| formula | space group | system | theory | lattice parameter a [Å] | b-axis lattice constant [Å] | lattice parameter c [Å] | crystal density [g/cm3] | avg. NN distance rNN [Å] | minimum distance from Li to its nearest neighbors [Å] |
|---|---|---|---|---|---|---|---|---|---|
| LiBiV4O12 | P-1 | under 5 GPa pressure | DFT (r2SCAN) | 4.947 | 6.717 | 7.029 | 5.012 | 1.770 | 2.132 |